Simulation summary

Si: silicon with 2 Si added, in charge state +2, structure 8f63bf
functional: PBEsol
relative energy (starting structure = 0): -0.66 eV